Simulation summary

When Li$_{3}$TaO$_{4}$ (trilithium tantalate) (Pmn2$_{1}$) is calculated with SevenNet-l3i5 (machine-learned potential), the heat of formation is -2.5 eV atom⁻¹.
We ran GGA-PBEsol on TaW$_{3}$B$_{4}$ (Cm) and found that its mean density of states in a window of roughly ±0.4 eV centred on E$_{F}$ is 0.365 states/eV per atom and its excess enthalpy over a mechanical mixture of Cmcm WB and Cmcm TaB is -10.17 meV/atom.
We ran PBEsol+D3(BJ) on the (1 0 0) facet of BaAg$_{2}$Sn$_{2}$ (I4/mmm) (film thickness 9.6 Å) and found that its calculated E$_{gap}$ is 0.0 eV.
When a neutral tellurium vacancy (V$_{Te}$) (site 2 of 3) in ordered W$_{0.5}$Mo$_{0.5}$S$_{1.25}$Te$_{0.75}$ (Pm) (24-atom cell, μ$_{i}$ = μ$_{i}$(pure element)) is calculated with r2SCAN+rVV10, the formation energy E$_{f}$ is 2.6 eV.
When the (100) surface of V7W2Mo2 (C2/m) (5.4 Å film) is calculated with HSE03, the work function φ is 3.5 eV.
We ran optB88-vdW on Ru substituting for Sn in Sr2SnO4 (P42/ncm) (1 in 4) and found that its net magnetic moment of the simulation cell (spin only) is 2 μB and its largest on-site spin moment is 1.333 μB.
We ran r²SCAN on a silicon dopant on a phosphorus site (Si$_{P}$) (site 2 of 2) in ordered NbAs$_{0.5}$P$_{0.5}$ (C2) (sublattice concentration 1/9) and found that its ΔE$_{sub}$ is 1.6 eV.
We ran BLYP on Ba substituting for K (next to 3 Bi and 6 K) in RbK2Bi (P-6m2) (1 in 12) (remark: doubtful: it includes the strain energy of another functional's geometry) and found that its ΔE$_{sub}$ is -0.2 eV.
When Ir$_{2}$InO$_{6}$ (P$\bar{3}$1m) is calculated with r²SCAN, the mean density of states in a window of roughly ±0.4 eV centred on E$_{F}$ is 0.478 states/eV per atom, the degree of spin polarisation around E$_{F}$ is -45.04 % and the largest on-site spin moment is 0.743 μB.
We ran r2SCAN+D3(BJ)-ATM on Pt substituting for Si in akimotoite (MgSiO3) (R-3) (1 in 8) (remark: doubtful: it includes the strain energy of another functional's geometry) and found that its ΔE$_{sub}$ is 7.6 eV.
We ran GGA-PBEsol on a zirconium dopant on a hafnium site (Zr$_{Hf}$) in Hf$_{4}$Ir$_{3}$Cu (I4/mmm) (12.5% Zr-doped) and found that its mean density of states in a window of roughly ±0.4 eV centred on E$_{F}$ is 0.610 states/eV per atom.
When the (1 1 0) facet of Rb$_{2}$Co$_{2}$NiS$_{4}$ (Fmmm) (film thickness 9.8 Å) is calculated with r²SCAN, the ionisation energy is 3.6 eV.